α-cristobalite SiO₂(101) with 4.9 Q³ silanols/nm², C atom (in C5H5O3Ru; bonded to H, O and 2 C; one of 2 alike) of the adsorbed product of the step O-Ru(C5H5)* + O3 → O-Ru(C5H5O3)* (earlier: RuCp2 binds at O-H and loses Cp as CpH), coverage 0.61 × 10¹⁴ cm⁻²
functional: r²SCAN on r²SCAN+rVV10 geometries
remark: the product may have lower forms
Bader charge of C (ground state): 0.44 e
Bader charge of C (with the core hole, counting its charge): -0.56 e
adsorbate's gain of Bader electrons with the core hole (which overstates the charge transfer): 0.15

uncovered (110) face of tantalum, C atom (in C6H14NSi; bonded to H, N and 2 C; one of 2 alike) of reacted SiH3(NiPr2) (split into C6H14NSi (on Ta) and 3 × H (on Ta)), coverage 0.81 × 10¹⁴ cm⁻²
functional: r²SCAN on r²SCAN+rVV10 geometries
remark: other products may be lower
Bader charge of C (ground state): 0.40 e

4H-SiC in P63mc, Tc on Si's site, 4H polytype, charge -1, on the Si site with 4 C at 1.89 to 1.90 Å, atom: C with 3 Si at 1.86 Å and 1 Tc at 2.02 Å, 2.0 Å from the defect
functional: r²SCAN
Bader charge of C (ground state): -2.36 e
change in the Bader charge of C (from the perfect crystal): 0.37 e

bare (0001)-oriented β-Si₃N₄ surface, C atom (in C2F2; bonded to C and F, and to Si of the surface) of reacted hexafluorobutadiene (split into C2F3 (on N and Si), C2F2 (on N and Si) and F (on Si)), coverage 0.67 × 10¹⁴ cm⁻²
functional: r²SCAN on r²SCAN+rVV10 geometries
remark: the surface is metastable, as it has a lower form; other products may be lower
Bader charge of C (ground state): 0.12 e
Bader charge of C (with the core hole, counting its charge): -0.77 e
adsorbate's gain of Bader electrons with the core hole (which overstates the charge transfer): 0.46

bare AlN (101̄0) substrate, C atom (bonded to 3 H and C; 2.5 Å above the adsorbate-free surface's top heavy atom) of intact adsorbed AlEt3, coverage 1.08 × 10¹⁴ cm⁻²
functional: r²SCAN on r²SCAN+rVV10 geometries
remark: partly dissociated, with a bond stretched by over 18%; at best metastable, as a reacted form is lower
Bader charge of C (ground state): -0.04 e
Bader charge of C (with the core hole, counting its charge): -1.12 e
adsorbate's gain of Bader electrons with the core hole (which overstates the charge transfer): 0.15

Si(100)-(2×1) with one OH and one H coadsorbed on each dimer in a non-alternating arrangement along the row, C atom (in a molecule with no bond to the surface; bonded to H and 2 N; C-N 1.32 to 1.35 Å) of intact adsorbed 1,2,4-triazole, coverage 0.85 × 10¹⁴ cm⁻²
functional: r²SCAN on r²SCAN+rVV10 geometries
remark: the surface is metastable, as it has a lower form
Bader charge of C (ground state): 1.09 e
Bader charge of C (with the core hole, counting its charge): -0.20 e
adsorbate's gain of Bader electrons with the core hole (which overstates the charge transfer): 0.09

pristine p(2×2)-reconstructed Ge(100) with buckled dimers, C atom (bonded to 2 H, C and Ga; C-C 1.52 Å, C-Ga 2.07 Å) of intact adsorbed GaEt3, coverage 0.78 × 10¹⁴ cm⁻²
functional: r²SCAN on r²SCAN+rVV10 geometries
remark: at best metastable, as a reacted form is lower
Bader charge of C (ground state): -0.33 e
Bader charge of C (with the core hole, counting its charge): -1.18 e
adsorbate's gain of Bader electrons with the core hole (which overstates the charge transfer): 0.32

amorphous Al₂O₃ surface at a coverage of 7.2 OH per nm², C atom (bonded to N and 3 C) of intact adsorbed Ta(NtBu)(NEt2)3, coverage 0.45 × 10¹⁴ cm⁻²
functional: r²SCAN on r²SCAN+rVV10 geometries
remark: one small patch, and a learned potential made the glass; the surface is metastable, as it has a lower form; at best metastable, as a reacted form is lower
Bader charge of C (ground state): 0.46 e
Bader charge of C (with the core hole, counting its charge): -0.65 e
adsorbate's gain of Bader electrons with the core hole (which overstates the charge transfer): 0.07

(1̄11)-oriented monoclinic HfO₂ after surface hydroxylation (2.3 × 10¹⁴ terminal and 2.3 × 10¹⁴ bridging OH groups/cm²), C atom (in C6H14O2Ti; bonded to H, O and 2 C; C-O 1.42 Å, C-C 1.52 Å) of the adsorbed product of the step O-H* + O-Ti(OiPr)3* → (O)2Ti(OiPr)2* + iPrOH (earlier: Ti(OiPr)4 binds at O-H and loses OiPr as iPrOH), coverage 0.76 × 10¹⁴ cm⁻²
functional: r²SCAN on r²SCAN+rVV10 geometries
remark: the product may have lower forms
Bader charge of C (ground state): 0.59 e
Bader charge of C (with the core hole, counting its charge): -0.52 e
adsorbate's gain of Bader electrons with the core hole (which overstates the charge transfer): 0.19

ruthenium (0001) bearing a complete H adlayer in the fcc positions, C atom (bonded to 3 H and C; one of 3 alike) of intact adsorbed (3-aminopropyl)triethoxysilane, coverage 0.63 × 10¹⁴ cm⁻²
functional: r²SCAN on r²SCAN+rVV10 geometries
remark: at best metastable, as a reacted form is lower
Bader charge of C (ground state): 0.00 e
Bader charge of C (with the core hole, counting its charge): -1.12 e
adsorbate's gain of Bader electrons with the core hole (which overstates the charge transfer): 0.21
range of the initial-state C 1s shifts over the like atoms (highest less lowest): 0.26 eV

uncovered (110) face of molybdenum, C atom (in CH3Si; bonded to 3 H and Si) of reacted SiMeCl3 (split into CH3Si (on Mo) and 3 × Cl (on Mo)), coverage 0.89 × 10¹⁴ cm⁻²
functional: r²SCAN on r²SCAN+rVV10 geometries
remark: other products may be lower
Bader charge of C (ground state): -0.77 e
Bader charge of C (with the core hole, counting its charge): -1.39 e
adsorbate's gain of Bader electrons with the core hole (which overstates the charge transfer): 0.86